Calculated properties

Formula	Symmetry	Case	Method	Remark	Surface formation energy [J/m^2]
MgInBr$_3$(0 0 1) surface	Pnma, no. 62	7.6 Å slab	PET-OMAD-S (machine-learned potential)	-	0.08
Sc$_3$SiSe$_2$(0 1 0) surface	C2/c, no. 15	17.2 Å slab	TM	doubtful: it includes the strain energy of another functional's geometry	1.67